First-principles data

tetragonal AlB2Fe5Ti2 (P4/mbm) by r²SCAN => size of the Al NMR quadrupolar coupling CQ 0.213 MHz, highest Al NQR frequency 0.064 MHz, electric field gradient Vzz at B -0.32 ×10²¹ V/m², B-site field-gradient asymmetry parameter 0.54, size of the B NMR quadrupolar coupling CQ 0.310 MHz, highest B NQR frequency 0.162 MHz
orthorhombic F6MoRbSn (Imma) by r²SCAN+U => magnetic moment 0.00 μB/atom
tetragonal AgBi3Pd12 (P4/mmm) by r²SCAN => unscreened intraband plasma energy 2.26 eV, lowest bare plasma energy over all polarisations 1.95 eV, plasmonic figure of merit −ε′/ε″ at 633 nm 0.19, absorptance averaged over the solar spectrum in the opaque limit 35 %, daylight transmission at 10 nm thickness 15 %, hyperbolic window width 0.00 eV
tetragonal Al4CuLa2Zn3 (P-4m2) by r²SCAN => optical reflectivity R at 450 nm 56 %, optical reflectivity R at 550 nm 56 %, optical reflectivity R at 633 nm 56 %, optical reflectivity R at 650 nm 56 %
monoclinic Ag2BaF8Sn (P2/m) by r²SCAN => conduction-band effective mass 0.56 m_e
KPuO2(AsO4) (P-1) by r²SCAN => distance to the convex hull 0.0 meV/atom, atomization energy per atom 4.86 eV atom⁻¹, crystallographic density Dx 4.71 g cm⁻³, formation energy with SOC -2.226 eV atom⁻¹
hexagonal HgSe2Ta (P-6m2) by HSE => calculated E_gap 0.00 eV
orthorhombic CrLa2N4 (Pnma) by r²SCAN => conduction-band effective mass 1.40 m_e
monoclinic Br8Rb2Zr (C2/m) by r²SCAN+rVV10 shifted to the HSE06 gap => index of refraction for b-polarized light (589 nm) 1.78, RI at 589 nm (54° from the c axis) 1.78, index of refraction at 589 nm along a principal axis tilted 22° from a 2.44
monoclinic At5In3Tl2 (C2/m) by r²SCAN+rVV10 => Bader partial charge averaged over Tl sites 0.51 e, Bader partial charge averaged over In sites 0.55 e, Bader partial charge averaged over At sites -0.54 e
triclinic Ag3Ga4 (P-1) by r²SCAN => CIELAB lightness L* 90, redness (a*) 1, CIELAB b* (+ yellow, − blue) 0.00, chroma C* 1
tetragonal OTeZr (P4/nmm) by r²SCAN+rVV10 shifted to the HSE06 gap => n(0) 3.21, clamped-ion dielectric permittivity ε(∞) 10.3, real part of the complex refractive index at 589 nm 3.98, birefringence Δn at long wavelengths 0.537, birefringence at 589 nm 0.888, energy at which direct absorption first reaches 1 per micrometre 1.70 eV
trigonal Br14In3Tl6 (P3) by HSE => max abs(m) in In atomic spheres 0.33 μB
tetragonal AlHfSc (I4mm) by r²SCAN => unscreened intraband plasma energy 3.88 eV, lowest bare plasma energy over all polarisations 2.82 eV, position of the lowest plasmon resonance 15.50 eV, plasmonic figure of merit −ε′/ε″ at 633 nm 0.17, absorptance averaged over the solar spectrum in the opaque limit 42 %, daylight transmission at 10 nm thickness 24 %
tetragonal GePt3Sr (I4mm) by r²SCAN => ε2^inter(3 eV) 11, ε2^inter(5 eV) 5.8
cubic BaIn3Ru (Pm-3m) by r²SCAN => n(In 5p) per atom summed over filled states 2.1, In 5p-band center vs. EF (occupied states) -2.58 eV
hexagonal Al3Gd3Ge2Rh (P-62m) by r²SCAN => unscreened plasma frequency 2.44 eV, root-mean-square Fermi velocity 3.92 ×10⁵ m/s, ρλ 35.0 ×10⁻¹⁶ Ω m², lowest Drude plasma frequency 2.40 eV, plasma frequency along the direction where it is highest 2.53 eV, ρλ product along the best axis 28.3 ×10⁻¹⁶ Ω m²
orthorhombic AuCdRbS2 (Pcca) by r²SCAN+rVV10 shifted to the HSE06 gap => energy at which direct absorption first reaches 1 per micrometre 3.66 eV, calculated onset–gap separation (E_onset − E_gap) 0.69 eV, energy at which direct absorption first reaches 10 per micrometre 3.94 eV, linear absorption coefficient (direct transitions, 589 nm) 0.00 per μm, ideal PCE at 0.5 μm absorber thickness (direct transitions only) 0.6 %
La3Y3Al22 (Cm) by r²SCAN => n(Al 3p) per atom summed over filled states 2.1, Al 3p-band center vs. EF (occupied states) -3.52 eV
monoclinic CaIn2O8Si2 (P21/c) by r²SCAN => C44 37.1 GPa, C55 33.4 GPa, C66 46.7 GPa, C15 -0.4 GPa, C25 8.8 GPa, C35 6.0 GPa
tetragonal InLaPt2Si (P4/nmm) by r²SCAN => n(In 5s) per atom summed over filled states 1.1, In 5s-band center vs. EF (occupied states) -5.85 eV, n(In 5p) per atom summed over filled states 2.1, In 5p-band center vs. EF (occupied states) -3.12 eV, n(Si 3p) per atom summed over filled states 2.8, Si 3p-band center vs. EF (occupied states) -4.11 eV
Cs4CaGe3Br12 (Im-3m) by r²SCAN+rVV10 => conduction-band effective mass 0.28 m_e
orthorhombic FeHfSc2 (Cmcm) by r²SCAN => Bader partial charge averaged over Sc sites 1.25 e, Bader partial charge averaged over Hf sites -0.24 e, Bader partial charge averaged over Fe sites -2.27 e
monoclinic SrV2(PO4)2·2H2O (C2/m) by r²SCAN+U => electric field gradient Vzz at Sr -4.33 ×10²¹ V/m², Sr-site field-gradient asymmetry parameter 0.09, size of the Sr NMR quadrupolar coupling CQ 32.0 MHz, highest Sr NQR frequency 5.33 MHz, electric field gradient Vzz at V -1.59 ×10²¹ V/m², V-site field-gradient asymmetry parameter 0.86